HSE06-D3(BJ)//r²SCAN+rVV10 predicts that the reaction (O)2ZrCl2* + H2O → (O)2ZrCl(OH)* + HCl (co-reactant's ligand exchange; following O-H* + ZrCl4 → O-ZrCl3* + HCl and then O-H* + O-ZrCl3* → (O)2ZrCl2* + HCl; the grafted Zr is bonded to two O and one OH of the surface) on a-SiO₂ at a surface coverage of 4.1 OH/nm² (computational cell spanning 1.45 nm^2) (remark: one patch of a glass that a learned potential made) has a lowest unoccupied eigenvalue of the final-state slab (E_vac = 0, any gas-phase product removed) of -2.09 eV.